DFT results

crystal & system & functional & remark & result \\
\hline
am-In$_{2}$O$_{3}$ & In atom (bonded to 5 O; 3.99 Å from the defect) (the higher in coupling of 2 such) at an O vacancy (charge 0; the missing O was bonded to 4 In; nearest metals In at 2.0 Å, In at 2.0 Å, In at 2.4 Å, In at 2.7 Å and In at 4.0 Å) & LAK on r2SCAN geometries & such values missed their lab check, which had only other elements; a learned potential made the glass; it may ionize in a larger cell; the sign means little, as η is near 1 & nuclear quadrupole interaction constant C_Q(¹¹⁵In) -159 MHz \\
wz-AlN with a cation-site La concentration of 16.7% & (0001) film at -3% biaxial strain, one quasi-random Al40La8N48 cell & HSE06 on r2SCAN+rVV10 geometries & this method missed its lab check & calculated bandgap energy (counting any defect levels) 3.62 eV \\
a-SiO$_{2}$ slab with 4.1 surface OH per nm² & reaction O-H* + Ru(chd)(CO)3 → O-Ru(CO)3(chd·H)* (Ru(chd)(CO)3 = tricarbonyl(1,3-cyclohexadiene)ruthenium), 1.45 nm² cell & r2SCAN+rVV10 & this method missed its lab check on barriers; an approximate top, which may be no true saddle; one patch of a glass that a learned potential made; the slab has a lower form & activation barrier relative to the adsorbed state 0.88 eV; TS energy relative to separated reactants -0.08 eV \\
CNC(CH2)NC adsorbed on Ru(0001) precovered with 3.9 CN per nm² & 1.02 nm² cell & rev-vdW-DF2 & this method missed its lab check on clean surfaces; the layer rearranges into a higher form than its reference, and a lower one may exist & formation energy referenced to gas-phase CH$_{4}$, NH$_{3}$ and H$_{2}$ 5.84 eV; change in adsorption energy relative to the clean surface (positive = weaker binding) 0.59 eV \\